First-principles data

* polar orthorhombic (Pca21) HfO2 with Sc on 6.25% of the cation sites and compensating vacancies on 1.56% of the O sites, (111) film at +1% biaxial strain, one quasi-random Hf30Sc2O63 cell, uniform polarization reversal with the polar and spacer layers swapping roles: HSE06 on r2SCAN+rVV10 geometries (remark: not checked against measurements; may be too low, as this method's own top may lie elsewhere; another path to the same state is lower) switching barrier 62.4 meV per formula unit
* polar Pca2₁ phase of HfO2 with 6.25 cat.% Nd and compensating vacancies on 1.56% of O sites, (001) film, 0% biaxial strain, Hf30Nd2O63 SQS cell, homogeneous polarization switching via Pbcm with O crossing the cation planes: HSE06 on r2SCAN+rVV10 geometries (remark: not checked against measurements) switching barrier 182.8 meV per formula unit
* polar orthorhombic Hf0.5Zr0.5O2 (space group Pca2_1) with 6.25% of the cations replaced by Y and 3.12% by W, zero stress, one Zr15Hf14Y2WO64 SQS supercell, best unconstrained minimum-energy path found for switching 32 f.u.: r2SCAN+rVV10 (remark: not checked against measurements; the saddle is unconfirmed) switching barrier 35.5 meV per formula unit
* polar Pca2₁ phase of ZrO2 with 6.25 cat.% Ga and compensating vacancies on 1.56% of O sites, (001) thin film, -3% epitaxial strain, one Zr30Ga2O63 SQS supercell, lowest unconstrained path found for ferroelectric switching of 32 f.u.: DFT-LDA (remark: not checked against measurements; the path passes a structure below both polar states) switching barrier 29.0 meV per formula unit
* wz-GaN:Mg,Mo with 6.25% Mg and 2.08% Mo as percentages of all cation sites, zero stress, one Ga44Mg3MoN48 SQS supercell, coherent switching path through the planar layered-hexagonal structure: GGA-PBEsol (remark: not checked against measurements) switching barrier 391.2 meV per formula unit, energy of the reversed state relative to the start, with the dopants left in place -3.2 meV per formula unit, spontaneous polarization (half the charge switched along c) 132.1 μC/cm²
* wz-GaN:Zn,Ge with 8.33% Zn and 8.33% Ge as percentages of all cation sites, zero stress, one Ga40Zn4Ge4N48 SQS supercell, coherent switching path through the planar layered-hexagonal structure: HSE06 on r2SCAN+rVV10 geometries (remark: not checked against measurements) switching barrier 456.6 meV per formula unit
* wurtzite-type AlN with iron substituted on 16.7% of the cation sites, zero stress, one Al40Fe8N48 SQS supercell, coherent switching path through the planar layered-hexagonal structure: DFT-LDA (remark: not checked against measurements; an electronic state is unsure) switching barrier 116.9 meV per formula unit, energy of the reversed state relative to the start, with the dopants left in place -2.9 meV per formula unit
* wurtzite AlN with Zn on 16.7% of the cation sites and Hf on 16.7% of the cation sites, (0001) film at 0% biaxial strain, one quasi-random Al32Zn8Hf8N48 cell, uniform polarization reversal through the layered hexagonal structure: GGA-PBEsol (remark: not checked against measurements) switching barrier 284.2 meV per formula unit, energy of the reversed state relative to the start, with the dopants left in place -8.0 meV per formula unit, spontaneous polarization (half the charge switched along c) 119.6 μC/cm²
* wz-ZnO:Li,B with 8.33% Li and 8.33% B as percentages of all cation sites, zero stress, one Zn40Li4B4O48 SQS supercell, coherent switching path through the planar layered-hexagonal structure: HSE06 on r2SCAN+rVV10 geometries (remark: not checked against measurements) switching barrier 170.7 meV per formula unit
* polar orthorhombic (Pca21) ZrO2 with Al on 12.5% of the cation sites and compensating vacancies on 3.12% of the O sites, with the dopants filling adjacent cation planes in turn, normal to the polar phase's a axis, stress-free, Zr28Al4O62 cell, uniform polarization reversal with oxygen crossing the cation planes, through Pbcm: HSE06 on r2SCAN+rVV10 geometries (remark: not checked against measurements; the polar phase is strongly distorted) switching barrier 221.5 meV per formula unit
* ZrO2:(La,F) in the polar Pca2₁ phase, 6.25% cation-site La and 3.12% anion-site F, zero stress, one Zr30La2O62F2 SQS supercell, best unconstrained minimum-energy path found for switching 32 f.u.: DFT-LDA (remark: not checked against measurements; its saddle is one of uniform reversal) switching barrier 30.0 meV per formula unit
* wurtzite AlN with Y on 8.33% of the cation sites, (0001) film at -2% biaxial strain, one quasi-random Al44Y4N48 cell, uniform polarization reversal through the layered hexagonal structure: r²SCAN (remark: not checked against measurements) switching barrier 567.0 meV per formula unit, energy of the reversed state relative to the start, with the dopants left in place 0.7 meV per formula unit
* polar orthorhombic HfO2 (space group Pca2_1) with 9.38% of the cations replaced by Sc and 9.38% by V, zero stress, one Hf26Sc3V3O64 SQS supercell, best unconstrained minimum-energy path found for switching 32 f.u.: GGA-PBEsol (remark: not checked against measurements) switching barrier 27.3 meV per formula unit
* polar orthorhombic Hf0.5Zr0.5O2 (space group Pca2_1) with 3.12% of the cations replaced by Ge and 3.12% by Ce, zero stress, one Hf15Zr15GeCeO64 SQS supercell, best unconstrained minimum-energy path found for switching 32 f.u.: GGA-PBEsol (remark: not checked against measurements) switching barrier 29.4 meV per formula unit
* wurtzite-type ZnO with calcium substituted on 25% of the cation sites, (0001) thin film, in-plane biaxial strain -1%, one Zn36Ca12O48 quasirandom supercell, homogeneous ferroelectric switching along the path through the planar h-BN-like configuration: DFT-LDA (remark: not checked against measurements) switching barrier 197.8 meV per formula unit, energy of the reversed state relative to the start, with the dopants left in place 5.5 meV per formula unit, spontaneous polarization (half the charge switched along c) 78.8 μC/cm²
* polar orthorhombic (Pca21) ZrO2, (011) film at 0% biaxial strain, uniform polarization reversal with oxygen crossing the cation planes, through Pbcm: HSE06 on r2SCAN+rVV10 geometries (remark: not checked against measurements) switching barrier 165.3 meV per formula unit